When hcp Co (P63/mmc) is calculated with r²SCAN, the mean density of states in a window of roughly ±0.2 eV centred on E_F is 0.777 states/eV per atom, the degree of spin polarisation around E_F is -68.45 % and the largest atomic spin magnetic moment is 1.900 Bohr magnetons. When it is measured, the ordered moment is 1.72 μB (for Co, 0 K, neutron diffraction).
When Hf3Ge2 (P4/mbm, tetragonal) is calculated with GGA-PBE, the mean density of states in a window of roughly ±0.2 eV centred on E_F is 0.696 states/eV per atom.
When B1 indium(III) nitride is calculated with rev-vdW-DF2 (remark: doubtful), the mean density of states in a window of roughly ±0.2 eV centred on E_F is 0.014 states/eV per atom.
When SrCaScGeO6 (F-43m, cubic) is calculated with GGA-PBE, the mean density of states in a window of roughly ±0.2 eV centred on E_F is 0.473 states/eV per atom.